Within r2SCAN+rVV10, tricarbonyl(trimethylenemethane)ruthenium adsorbed on a full inhibitor layer of aniline (bound by aniline → C6H6N* + ½ H2; 2.0 per nm²), less one molecule per cell, on clean Co(0001) surface (1.47 nm² surface unit cell) is found to have a shortest C–Co distance between the molecule and the surface (C in the molecule, Co in the surface) of 2.15 Å, a Ru height of the precursor above the pristine layer's top heavy atom of 1.9 Å and a net Bader charge on the adsorbed molecule of -1.01 e.